A surface Hf atom (bonded to 6 O, and to O of the adsorbate; 1.6 Å below the adsorbate-free surface's top heavy atom; one of 3 alike) beside intact adsorbed Mo(CO)6 on hydroxylated monoclinic HfO2(-111), with 2.3 terminal OH and 2.3 bridging OH per nm² (coverage 0.76 per nm²) was studied in HSE06 ΔSCF on r2SCAN+rVV10 geometries (remark: its lab check passed, but had no case like this; its calibration, in a metal, may not carry over; a bond of the surface opens; less sure for a transition metal in a compound), where its Hf 4f7/2 BE (vs. E_vac of the adsorbate-free surface, one-point calibration to experiment) equals 21.41 eV.